First-principles data

Compound	Space group	Functional	Surface energy γ [J m-2]
(10-10)-oriented MoAl5 surface	P6322, #182	r2SCAN	1.70
(310)-oriented BaPd4Sn12 surface	Im-3, #204	r2SCAN	0.74